Computed values

When SnBr2 [I41/amd] is calculated with r2SCAN+rVV10, the share of Sn s in the valence edge is 35 %.